With ωB97M-V//ωB97X-D3(BJ), we obtain for gaseous Ru(CO)(PMe3)⁻ (doublet, anion of: carbonyl(trimethylphosphine)ruthenium) an electronic spin-state splitting E_quartet − E_doublet of 0.31 eV.
With scalar-relativistic MP2, we obtain for an isolated pair of neutral Ca and Sc atoms (lowest electronic state found, spin-unrestricted) (remark: unlike r2SCAN's) a net number of unpaired spins at a separation of 1.8 Å of 1, a net number of unpaired spins at a separation of 2.4 Å of 1 and a net number of unpaired spins at a separation of 2.6 Å of 3.
Calculations on S interstitial migration in TiSi₂ (space group No. 70) (at the energy minimum S displaces one Si and sits on its site, along [001], the direction of fastest diffusion (a ≤ b ≤ c), p(S₂) = 1 bar, dilute-limit approximation, compound formation neglected) with r2SCAN+rVV10 + harmonic transition-state theory on rescaled r2SCAN geometries and vibrations (remark: not checked against measurements) yield a log₁₀ of the permeability Φ (atoms m⁻¹ s⁻¹) at 100 °C of -19.7, a log₁₀ of the permeability Φ (atoms m⁻¹ s⁻¹) at 400 °C of -3.0 and a log₁₀ of the permeability Φ (atoms m⁻¹ s⁻¹) at 800 °C of 4.8.
With HSE06 on r2SCAN geometries, we obtain for an added Ni atom in a-CaMgSi₂O₆ (E_F at midgap) (remark: not checked against measurements; a learned potential made the glass) a lowest-energy charge state of 2 e.
Calculations on the gas-phase reaction W(CO)5(NCMe) → W(CO)4(NCMe) + CO (NCMe: acetonitrile) with a collision-limit estimate on r2SCAN-D4//PBE0-D3(BJ) (remark: not checked against measurements) yield a log10 k_∞ (s⁻¹), upper bound, 200 °C of -1.5, a log10 k_∞ (s⁻¹), upper bound, 300 °C of 2.2 and a log10 k_∞ (s⁻¹), upper bound, 400 °C of 4.7.
With one-shot HSE06 on r2SCAN+rVV10 orbitals and geometries, we obtain for a substrate-free HfO₂ film 5 cation layers thick, cut parallel to the (101) plane of the tetragonal P42/nmc crystal (Miller indices referred to a 3.6 × 3.6 × 5.2 Å cell, NH substituted for O, 2 per 45 Å² surface cell on each side) (remark: not checked against measurements; it may have no barrier to the lower form; sensitive to the arrangement of H; only metastable) a shift in bulk-based ionization potential from the bare-slab value (averaged over both surfaces) of -0.97 eV.
With rev-vdW-DF2, we obtain for splitting of CCHC(O)CHC* into co-products CCHCO* and CHC* on the (211) face of rhodium (remark: not checked against measurements) a reaction energy for separately adsorbed reactants and products of -0.66 eV.
With r2SCAN on r2SCAN+rVV10 geometries, we obtain for La in place of Hf at the 180° domain wall on (010) in polar orthorhombic (Pca21) Hf0.5Zr0.5O2 (with the tetragonal pattern kept and the polar layers in register, cations ordered in planes that alternate along c, charge -1, defect at (0, 0, 0) of the non-polar parent's cell, one defect per 53 Å² of wall, wall moving with oxygen staying in its cation tetrahedron) (remark: not checked against measurements) a ΔE‡ for motion of the undefected domain wall, same area of wall of 0.158 eV.
With binary-encounter-Bethe (BEB) theory on Hartree-Fock orbitals with an ωB97M-V threshold, we obtain for gaseous SiCl3(OSiMe3) (name: trichloro(trimethylsiloxy)silane) (remark: not checked against measurements) an electron-impact TICS at 12 eV of 0.314 Å², an electron-impact TICS at 15 eV of 1.95 Å², an electron-impact TICS at 20 eV of 7.45 Å², an electron-impact TICS at 30 eV of 15.5 Å², an electron-impact TICS at 50 eV of 22.2 Å² and an electron-impact TICS at 70 eV of 23.7 Å².
Calculations on the gas-phase reaction MoOCl4 + SiH3OH → MoO(OSiH3)Cl3 + HCl (second reactant: a molecular model of a lone silanol, in its smallest model; surface modeled: silica) with transition-state theory with Eckart tunneling on PBE0-D3(BJ)//ωB97X-D3(BJ) (remark: not checked against measurements) yield a log₁₀[k_∞(100 °C)/(cm³ molec⁻¹ s⁻¹)] of -16.4, a log₁₀[k_∞(200 °C)/(cm³ molec⁻¹ s⁻¹)] of -16.0, a log₁₀[k_∞(300 °C)/(cm³ molec⁻¹ s⁻¹)] of -15.8 and a log₁₀[k_∞(400 °C)/(cm³ molec⁻¹ s⁻¹)] of -15.5.
Calculations on a Zn atom (bonded to 2 C, and to 2 Al of the surface) of intact adsorbed ZnMe2 on bare NiAl(110) (coverage 1.08 per nm²) with r2SCAN+rVV10 (remark: at best metastable, as a reacted form is lower) yield a Zn–C bond length of 1.98 Å, a Zn–Al bond length to the surface of 2.69 Å and a z coordinate relative to the highest non-hydrogen atom of the slab without adsorbate of 2.3 Å.
With transition-state theory on optB88-vdW//r2SCAN+rVV10, we obtain for the reaction O-H* + HfCl4 → O-HfCl3* + HCl at a full inhibitor layer of butanethiol (bound by BuSH + OH* → C4H9S* + H2O; 3.1 per nm²), less one molecule per cell, on amorphous Ta2O5 with 4.7 OH per nm² (1.27 nm² cell, gas at 10 Pa) (remark: not checked against measurements; an unconfirmed saddle; one patch of a glass that a learned potential made; the separated products may be too high; the slab has a lower form; with estimated vibrations) a log10(net TOF / s⁻¹) at 150 °C, without competing reactions of 3.6, a log10(net TOF / s⁻¹) at 250 °C, without competing reactions of 4.1 and a log10(net TOF / s⁻¹) at 350 °C, without competing reactions of 4.1.
Calculations on *MoO₂Cl₂ + *SiH₃ → *MoO₂Cl + *SiH₃Cl on Si-terminated Mo₃Si(110) with RPBE//rev-vdW-DF2 yield an E_a relative to separately adsorbed reactants of 0.81 eV.
Calculations on a Zrᵢ center in Si (charge 0, spin 1, about C3v symmetry, nucleus: Si with 4 Si at 2.31 to 2.47 Å and 1 Zr at 2.53 Å, 2.53 Å from the atom with the most spin, mean of 3 alike) with r2SCAN on HSE06 geometries (remark: the ground state is unsure; not fully relaxed; the isotropic part lacks core polarization) yield an isotropic hyperfine interaction with the ²⁹Si nucleus of -4.40 MHz and an anisotropic part b of the silicon-29 hyperfine interaction (where A∥ = a + 2b) of -1.29 MHz.
Calculations on [Sn(C₃H₄N₂)(H₂O)₃]2+ in water (seesaw, singlet, ligand bound by 1 ring N, protonated at ring N; ligand, in any protonation state: imidazole) with B3LYP-D4/C-PCM with 12 explicit outer waters yield a Sn–N(ligand ring) bond length (mean) of 2.252 Å, an average tin–water bond length of 2.432 Å, a number of H-bonds donated by the solute to the outer waters of 6 and a total number of HBs accepted from the outer solvating waters of 2.
Calculations on the (Hf_{Si}–B_{Si}) defect complex in β-Si₃N₄ (charge 0, C1 but nearly Cs symmetry, local vibrational mode: the 2nd highest of 3, in a phonon gap) with PBEsol at r2SCAN's lattice (remark: its lab check passed, but had no case like this; may lie within the host's longitudinal optical band) yield a harmonic vibrational wavenumber of 789 cm^-1.